DFT results

LAK + Boltzmann transport with a constant mean free path predicts that Zr3O in P6322 (r2SCAN structure) (remark: the same calculation in r2SCAN missed its lab check; a component's sign depends on the scattering that is assumed; so anisotropic that a polycrystal's value can lie far from the mean) has an ordinary Hall coefficient R_0 at 295 K in a weak field parallel to a (negative for electron-like carriers) of -2.91 ×10⁻¹⁰ m³/C, an ordinary Hall coefficient R_0 in the low-field limit (T = 295 K, H ∥ c, negative for electrons) of 8.76 ×10⁻¹⁰ m³/C and a low-field ordinary Hall constant at 295 K, averaged over field directions (positive if hole-like) of 0.983 ×10⁻¹⁰ m³/C. r2SCAN + spin-orbit coupling + Boltzmann transport with a constant mean free path gives ScAg2In in Fm-3m (r2SCAN structure) (remark: the same calculation in r2SCAN missed its lab check; the mean Hall coefficient's sign depends on the scattering that is assumed) an ordinary low-field Hall coefficient R_H at 295 K (negative for electrons) of 0.805 ×10⁻¹⁰ m³/C. HSE06 + Boltzmann transport with a constant mean free path gives MoP4 in C2/c (r2SCAN structure, axes a < c < b) (remark: the same calculation in r2SCAN missed its lab check; its Fermi surface is small, so slight doping could change this greatly; this method found a gap on its coarse mesh, which may be false; a component's sign depends on the scattering that is assumed) a low-field ordinary Hall constant at 295 K, averaged over field directions (positive if hole-like) of -751 ×10⁻¹⁰ m³/C. LAK + Boltzmann transport with a constant mean free path gives Mg2Pb in Pnma (r2SCAN structure, axes b < a < c) (remark: the same calculation in r2SCAN missed its lab check; a component's sign depends on the scattering that is assumed) an ordinary Hall coefficient R_0 at 295 K in a weak field parallel to a (negative for electron-like carriers) of -0.005 ×10⁻¹⁰ m³/C, an ordinary Hall effect (OHE) coefficient in a weak b-axis magnetic field at 295 K (negative for electrons) of -11.1 ×10⁻¹⁰ m³/C, an ordinary Hall coefficient R_0 in the low-field limit (T = 295 K, H ∥ c, negative for electrons) of -1.00 ×10⁻¹⁰ m³/C and a low-field ordinary Hall constant at 295 K, averaged over field directions (positive if hole-like) of -4.04 ×10⁻¹⁰ m³/C. HSE06 + Boltzmann transport with a constant mean free path gives Ni12Ca2As7 in P-6 (r2SCAN structure) (remark: the same calculation in r2SCAN missed its lab check; the mean Hall coefficient's sign depends on the scattering that is assumed; so anisotropic that a polycrystal's value can lie far from the mean) an ordinary Hall coefficient R_0 at 295 K in a weak field parallel to a (negative for electron-like carriers) of 0.040 ×10⁻¹⁰ m³/C, an ordinary Hall coefficient R_0 in the low-field limit (T = 295 K, H ∥ c, negative for electrons) of -3.08 ×10⁻¹⁰ m³/C and a low-field ordinary Hall constant at 295 K, averaged over field directions (positive if hole-like) of -1.00 ×10⁻¹⁰ m³/C. r2SCAN + Boltzmann transport with a constant relaxation time predicts that In2RhLa in Cmcm (r2SCAN structure, axes a < c < b) (remark: this method missed its lab check on Hall coefficients for a constant mean free path) has an ordinary Hall coefficient R_0 at 295 K in a weak field parallel to a (negative for electron-like carriers) of -0.992 ×10⁻¹⁰ m³/C, an ordinary Hall effect (OHE) coefficient in a weak b-axis magnetic field at 295 K (negative for electrons) of 7.53 ×10⁻¹⁰ m³/C, an ordinary Hall coefficient R_0 in the low-field limit (T = 295 K, H ∥ c, negative for electrons) of 1.79 ×10⁻¹⁰ m³/C and a low-field ordinary Hall constant at 295 K, averaged over field directions (positive if hole-like) of 2.78 ×10⁻¹⁰ m³/C. LAK + Boltzmann transport with a constant relaxation time predicts that MgAg2In in Fm-3m (r2SCAN structure) (remark: the same calculation in r2SCAN missed its lab check on Hall coefficients for a constant mean free path; the lattice has imaginary phonons at 295 K in one or more functionals) has an ordinary low-field Hall coefficient R_H at 295 K (negative for electrons) of 1.57 ×10⁻¹⁰ m³/C. LAK + Boltzmann transport with a constant mean free path gives Pd6LuNaO8 in Pm-3 (r2SCAN structure) (remark: the same calculation in r2SCAN missed its lab check; it has a gap, or nearly one, in some functional, so may be no metal) an ordinary low-field Hall coefficient R_H at 295 K (negative for electrons) of 27.4 ×10⁻¹⁰ m³/C. PBEsol + Boltzmann transport with electron-phonon scattering predicts that gamma-AlTi in P4/mmm (remark: the same calculation in r2SCAN missed its lab check on Hall coefficients for a constant mean free path) has an ordinary Hall coefficient R_0 at 295 K in a weak field parallel to a (negative for electron-like carriers) of -1.23 ×10⁻¹⁰ m³/C, an ordinary Hall coefficient R_0 in the low-field limit (T = 295 K, H ∥ c, negative for electrons) of -0.178 ×10⁻¹⁰ m³/C, a low-field ordinary Hall constant at 295 K, averaged over field directions (positive if hole-like) of -0.881 ×10⁻¹⁰ m³/C and a phonon-limited μ_H at 295 K (from directional averages) of 4.7 cm²/Vs. PBEsol + Boltzmann transport with electron-phonon scattering gives theta-Ga2Cu in P4/mmm (remark: the same calculation in r2SCAN missed its lab check on Hall coefficients for a constant mean free path) an ordinary Hall coefficient R_0 at 295 K in a weak field parallel to a (negative for electron-like carriers) of -0.837 ×10⁻¹⁰ m³/C, an ordinary Hall coefficient R_0 in the low-field limit (T = 295 K, H ∥ c, negative for electrons) of -0.072 ×10⁻¹⁰ m³/C, a low-field ordinary Hall constant at 295 K, averaged over field directions (positive if hole-like) of -0.582 ×10⁻¹⁰ m³/C and a phonon-limited μ_H at 295 K (from directional averages) of 8.5 cm²/Vs. r2SCAN + spin-orbit coupling + Boltzmann transport with a constant mean free path predicts that Ni2Ge in Pnma (r2SCAN structure, axes b < a < c) (remark: the same calculation in r2SCAN missed its lab check; the mean Hall coefficient's sign depends on the scattering that is assumed) has an ordinary Hall coefficient R_0 at 295 K in a weak field parallel to a (negative for electron-like carriers) of -0.346 ×10⁻¹⁰ m³/C, an ordinary Hall effect (OHE) coefficient in a weak b-axis magnetic field at 295 K (negative for electrons) of -1.88 ×10⁻¹⁰ m³/C, an ordinary Hall coefficient R_0 in the low-field limit (T = 295 K, H ∥ c, negative for electrons) of 0.020 ×10⁻¹⁰ m³/C and a low-field ordinary Hall constant at 295 K, averaged over field directions (positive if hole-like) of -0.735 ×10⁻¹⁰ m³/C. r2SCAN + Boltzmann transport with a constant mean free path predicts that PdBaSi in P213 (r2SCAN structure) (remark: this method missed its lab check) has an ordinary low-field Hall coefficient R_H at 295 K (negative for electrons) of 15.0 ×10⁻¹⁰ m³/C. LAK + Boltzmann transport with a constant mean free path gives Th3P4-type La3Te4 (r2SCAN structure) (remark: the same calculation in r2SCAN missed its lab check; without dispersion, so weakly bound layers or chains may lie too far apart) an ordinary low-field Hall coefficient R_H at 295 K (negative for electrons) of -13.6 ×10⁻¹⁰ m³/C. r2SCAN + spin-orbit coupling + Boltzmann transport with a constant mean free path predicts that MgAg2Cd in Fm-3m (r2SCAN structure) (remark: the same calculation in r2SCAN missed its lab check) has an ordinary low-field Hall coefficient R_H at 295 K (negative for electrons) of 0.599 ×10⁻¹⁰ m³/C. LAK + Boltzmann transport with a constant mean free path gives Cr2B in I4/mcm (r2SCAN structure) (remark: the same calculation in r2SCAN missed its lab check; the lattice has imaginary phonons at 295 K in one or more functionals; a component's sign depends on the scattering that is assumed; so anisotropic that a polycrystal's value can lie far from the mean) an ordinary Hall coefficient R_0 at 295 K in a weak field parallel to a (negative for electron-like carriers) of -3.14 ×10⁻¹⁰ m³/C, an ordinary Hall coefficient R_0 in the low-field limit (T = 295 K, H ∥ c, negative for electrons) of -0.527 ×10⁻¹⁰ m³/C and a low-field ordinary Hall constant at 295 K, averaged over field directions (positive if hole-like) of -2.27 ×10⁻¹⁰ m³/C. LAK + Boltzmann transport with a constant mean free path gives SnPd in Pnma (r2SCAN structure, axes b < a < c) (remark: the same calculation in r2SCAN missed its lab check; a component's sign depends on the scattering that is assumed) an ordinary Hall coefficient R_0 at 295 K in a weak field parallel to a (negative for electron-like carriers) of 0.402 ×10⁻¹⁰ m³/C, an ordinary Hall effect (OHE) coefficient in a weak b-axis magnetic field at 295 K (negative for electrons) of -5.07 ×10⁻¹⁰ m³/C, an ordinary Hall coefficient R_0 in the low-field limit (T = 295 K, H ∥ c, negative for electrons) of 0.001 ×10⁻¹⁰ m³/C and a low-field ordinary Hall constant at 295 K, averaged over field directions (positive if hole-like) of -1.56 ×10⁻¹⁰ m³/C. HSE06 + Boltzmann transport with a constant mean free path gives LaNiIn in P-62m (r2SCAN structure) (remark: the same calculation in r2SCAN missed its lab check; so anisotropic that a polycrystal's value can lie far from the mean) an ordinary Hall coefficient R_0 at 295 K in a weak field parallel to a (negative for electron-like carriers) of 1.03 ×10⁻¹⁰ m³/C, an ordinary Hall coefficient R_0 in the low-field limit (T = 295 K, H ∥ c, negative for electrons) of 10.3 ×10⁻¹⁰ m³/C and a low-field ordinary Hall constant at 295 K, averaged over field directions (positive if hole-like) of 4.11 ×10⁻¹⁰ m³/C. PBEsol + Boltzmann transport with a constant relaxation time predicts that NiHfSi in Pnma (r2SCAN structure, axes b < a < c) (remark: the same calculation in r2SCAN missed its lab check on Hall coefficients for a constant mean free path; a component's sign depends on the scattering that is assumed) has an ordinary Hall coefficient R_0 at 295 K in a weak field parallel to a (negative for electron-like carriers) of -121 ×10⁻¹⁰ m³/C, an ordinary Hall effect (OHE) coefficient in a weak b-axis magnetic field at 295 K (negative for electrons) of 16.8 ×10⁻¹⁰ m³/C, an ordinary Hall coefficient R_0 in the low-field limit (T = 295 K, H ∥ c, negative for electrons) of 80.8 ×10⁻¹⁰ m³/C and a low-field ordinary Hall constant at 295 K, averaged over field directions (positive if hole-like) of -7.76 ×10⁻¹⁰ m³/C. r2SCAN + Boltzmann transport with a constant relaxation time predicts that AuHf in P4/nmm (r2SCAN structure) (remark: this method missed its lab check on Hall coefficients for a constant mean free path; a component's sign depends on the scattering that is assumed) has an ordinary Hall coefficient R_0 at 295 K in a weak field parallel to a (negative for electron-like carriers) of -0.874 ×10⁻¹⁰ m³/C, an ordinary Hall coefficient R_0 in the low-field limit (T = 295 K, H ∥ c, negative for electrons) of 1.86 ×10⁻¹⁰ m³/C and a low-field ordinary Hall constant at 295 K, averaged over field directions (positive if hole-like) of 0.039 ×10⁻¹⁰ m³/C. r2SCAN + spin-orbit coupling + Boltzmann transport with a constant relaxation time gives YPdPb in P-62m (r2SCAN structure) (remark: the same calculation in r2SCAN missed its lab check on Hall coefficients for a constant mean free path; so anisotropic that a polycrystal's value can lie far from the mean) an ordinary Hall coefficient R_0 at 295 K in a weak field parallel to a (negative for electron-like carriers) of -2.36 ×10⁻¹⁰ m³/C, an ordinary Hall coefficient R_0 in the low-field limit (T = 295 K, H ∥ c, negative for electrons) of 15.8 ×10⁻¹⁰ m³/C and a low-field ordinary Hall constant at 295 K, averaged over field directions (positive if hole-like) of 3.69 ×10⁻¹⁰ m³/C. r2SCAN + Boltzmann transport with a constant relaxation time predicts that hexagonal close-packed Os (r2SCAN structure) (remark: this method missed its lab check on Hall coefficients for a constant mean free path; the mean Hall coefficient's sign depends on the scattering that is assumed) has an ordinary Hall coefficient R_0 at 295 K in a weak field parallel to a (negative for electron-like carriers) of 0.345 ×10⁻¹⁰ m³/C, an ordinary Hall coefficient R_0 in the low-field limit (T = 295 K, H ∥ c, negative for electrons) of -0.096 ×10⁻¹⁰ m³/C and a low-field ordinary Hall constant at 295 K, averaged over field directions (positive if hole-like) of 0.198 ×10⁻¹⁰ m³/C. r2SCAN + spin-orbit coupling + Boltzmann transport with a constant relaxation time predicts that Sn2Zn2Ba in P4/nmm (r2SCAN structure) (remark: the same calculation in r2SCAN missed its lab check on Hall coefficients for a constant mean free path; may not be converged; so anisotropic that a polycrystal's value can lie far from the mean) has an ordinary Hall coefficient R_0 at 295 K in a weak field parallel to a (negative for electron-like carriers) of -0.109 ×10⁻¹⁰ m³/C, an ordinary Hall coefficient R_0 in the low-field limit (T = 295 K, H ∥ c, negative for electrons) of 1.01 ×10⁻¹⁰ m³/C and a low-field ordinary Hall constant at 295 K, averaged over field directions (positive if hole-like) of 0.264 ×10⁻¹⁰ m³/C. LAK + Boltzmann transport with a constant relaxation time predicts that LaMgSi2 in I41/amd (r2SCAN structure) (remark: the same calculation in r2SCAN missed its lab check on Hall coefficients for a constant mean free path; so anisotropic that a polycrystal's value can lie far from the mean) has an ordinary Hall coefficient R_0 at 295 K in a weak field parallel to a (negative for electron-like carriers) of -3.13 ×10⁻¹⁰ m³/C, an ordinary Hall coefficient R_0 in the low-field limit (T = 295 K, H ∥ c, negative for electrons) of -4.28 ×10⁻¹⁰ m³/C and a low-field ordinary Hall constant at 295 K, averaged over field directions (positive if hole-like) of -3.52 ×10⁻¹⁰ m³/C. r2SCAN + Boltzmann transport with a constant mean free path predicts that ZrKS2 in R-3m (r2SCAN structure) (remark: this method missed its lab check; the lattice has imaginary phonons at 295 K in one or more functionals; so anisotropic that a polycrystal's value can lie far from the mean) has an ordinary Hall coefficient R_0 at 295 K in a weak field parallel to a (negative for electron-like carriers) of -3.13 ×10⁻¹⁰ m³/C, an ordinary Hall coefficient R_0 in the low-field limit (T = 295 K, H ∥ c, negative for electrons) of -4.31 ×10⁻¹⁰ m³/C and a low-field ordinary Hall constant at 295 K, averaged over field directions (positive if hole-like) of -3.53 ×10⁻¹⁰ m³/C. HSE06 + Boltzmann transport with a constant mean free path gives Ni2Sc3Si3 in Cmcm (r2SCAN structure, axes a < b < c) (remark: the same calculation in r2SCAN missed its lab check) an ordinary Hall coefficient R_0 at 295 K in a weak field parallel to a (negative for electron-like carriers) of -5.86 ×10⁻¹⁰ m³/C, an ordinary Hall effect (OHE) coefficient in a weak b-axis magnetic field at 295 K (negative for electrons) of 7.09 ×10⁻¹⁰ m³/C, an ordinary Hall coefficient R_0 in the low-field limit (T = 295 K, H ∥ c, negative for electrons) of 8.63 ×10⁻¹⁰ m³/C and a low-field ordinary Hall constant at 295 K, averaged over field directions (positive if hole-like) of 3.29 ×10⁻¹⁰ m³/C. r2SCAN + spin-orbit coupling + Boltzmann transport with a constant mean free path predicts that BaRh2B2 in I4/mmm (r2SCAN structure) (remark: the same calculation in r2SCAN missed its lab check; the mean Hall coefficient's sign depends on the scattering that is assumed) has an ordinary Hall coefficient R_0 at 295 K in a weak field parallel to a (negative for electron-like carriers) of -6.23 ×10⁻¹⁰ m³/C, an ordinary Hall coefficient R_0 in the low-field limit (T = 295 K, H ∥ c, negative for electrons) of 18.4 ×10⁻¹⁰ m³/C and a low-field ordinary Hall constant at 295 K, averaged over field directions (positive if hole-like) of 1.98 ×10⁻¹⁰ m³/C. LAK + Boltzmann transport with a constant mean free path predicts that V3CAs in Cmcm (r2SCAN structure, axes a < c < b) (remark: the same calculation in r2SCAN missed its lab check) has an ordinary Hall coefficient R_0 at 295 K in a weak field parallel to a (negative for electron-like carriers) of -1.67 ×10⁻¹⁰ m³/C, an ordinary Hall effect (OHE) coefficient in a weak b-axis magnetic field at 295 K (negative for electrons) of -0.806 ×10⁻¹⁰ m³/C, an ordinary Hall coefficient R_0 in the low-field limit (T = 295 K, H ∥ c, negative for electrons) of -2.28 ×10⁻¹⁰ m³/C and a low-field ordinary Hall constant at 295 K, averaged over field directions (positive if hole-like) of -1.59 ×10⁻¹⁰ m³/C. LAK + Boltzmann transport with a constant relaxation time predicts that IrLu3 in Pnma (r2SCAN structure, axes c < a < b) (remark: the same calculation in r2SCAN missed its lab check on Hall coefficients for a constant mean free path; the mean Hall coefficient's sign depends on the scattering that is assumed) has an ordinary Hall coefficient R_0 at 295 K in a weak field parallel to a (negative for electron-like carriers) of -1.06 ×10⁻¹⁰ m³/C, an ordinary Hall effect (OHE) coefficient in a weak b-axis magnetic field at 295 K (negative for electrons) of 4.31 ×10⁻¹⁰ m³/C, an ordinary Hall coefficient R_0 in the low-field limit (T = 295 K, H ∥ c, negative for electrons) of 3.15 ×10⁻¹⁰ m³/C and a low-field ordinary Hall constant at 295 K, averaged over field directions (positive if hole-like) of 2.13 ×10⁻¹⁰ m³/C. r2SCAN + Boltzmann transport with a constant relaxation time predicts that PdLaSb2 in P4/nmm (r2SCAN structure) (remark: this method missed its lab check on Hall coefficients for a constant mean free path; without dispersion, so weakly bound layers or chains may lie too far apart; the mean Hall coefficient's sign depends on the scattering that is assumed; so anisotropic that a polycrystal's value can lie far from the mean) has an ordinary Hall coefficient R_0 at 295 K in a weak field parallel to a (negative for electron-like carriers) of -2.33 ×10⁻¹⁰ m³/C, an ordinary Hall coefficient R_0 in the low-field limit (T = 295 K, H ∥ c, negative for electrons) of -0.503 ×10⁻¹⁰ m³/C and a low-field ordinary Hall constant at 295 K, averaged over field directions (positive if hole-like) of -1.72 ×10⁻¹⁰ m³/C. LAK + Boltzmann transport with a constant mean free path gives NaPb3 in Pm-3m (r2SCAN structure) (remark: the same calculation in r2SCAN missed its lab check) an ordinary low-field Hall coefficient R_H at 295 K (negative for electrons) of -1.04 ×10⁻¹⁰ m³/C. r2SCAN + Boltzmann transport with a constant mean free path gives PdTe2 in P-3m1 (r2SCAN structure) (remark: this method missed its lab check; without dispersion, so weakly bound layers or chains may lie too far apart) an ordinary Hall coefficient R_0 at 295 K in a weak field parallel to a (negative for electron-like carriers) of -4.39 ×10⁻¹⁰ m³/C, an ordinary Hall coefficient R_0 in the low-field limit (T = 295 K, H ∥ c, negative for electrons) of -4.77 ×10⁻¹⁰ m³/C and a low-field ordinary Hall constant at 295 K, averaged over field directions (positive if hole-like) of -4.51 ×10⁻¹⁰ m³/C. r2SCAN + Boltzmann transport with a constant relaxation time predicts that CoCaSi in P4/nmm (r2SCAN structure) (remark: this method missed its lab check on Hall coefficients for a constant mean free path; without dispersion, so weakly bound layers or chains may lie too far apart) has an ordinary Hall coefficient R_0 at 295 K in a weak field parallel to a (negative for electron-like carriers) of 2.35 ×10⁻¹⁰ m³/C, an ordinary Hall coefficient R_0 in the low-field limit (T = 295 K, H ∥ c, negative for electrons) of 2.53 ×10⁻¹⁰ m³/C and a low-field ordinary Hall constant at 295 K, averaged over field directions (positive if hole-like) of 2.41 ×10⁻¹⁰ m³/C.